First-principles data

hexagonal Hf-Mo-Mn compound Hf2MoMn3 (P63/mmc) | r2SCAN | magnetization M: 0.00 μB per atom
orthorhombic V3Al2SiO8 (Amm2) | r2SCAN+U | shear modulus G: 103 GPa | modulus of elasticity in tension: 264 GPa